First-principles data

Crystal, Case, Theory, Remark, min. Si-N bond distance [Å], Largest bonded Si–N distance [Å], d(Si–N_ads) [Å]
pristine (0001) facet of β-phase Si3N4, "surface Si atom (bonded to 3 N, and to N of the adsorbate; 0.3 Å below the adsorbate-free surface's top heavy atom) beside intact adsorbed pyridine, at a coverage of 0.67/nm²", r²SCAN+rVV10, "the surface is metastable, as it has a lower form", 1.73, 1.76, 1.75